Calculated properties

According to RPA@r²SCAN, AuS in C2/m, #12 has an energy relative to the P21/c structure of -25.24 meV/atom.
At the r²SCAN+rVV10 level, SiSe2 in P-3m1 (remark: doubtful: it includes the strain energy of another functional's geometry) shows an energy relative to the P21/c structure of 109.1 meV/atom.
According to LDA, Cl in C2/m, #12 (remark: doubtful: it includes the strain energy of another functional's geometry) has an energy relative to the P21/c structure of 23.61 meV/atom.
According to vdW-DF2, PtSe$_2$ in Pa$\bar{3}$, #205 (remark: doubtful: it includes the strain energy of another functional's geometry) has an energy relative to the P21/c structure of 118.9 meV/atom.
At the MACE-MPA-0 (machine-learned potential) level, Cs$_2$HfO$_3$ in Cmce, #64 shows an energy relative to the P21/c structure of -24.02 meV/atom.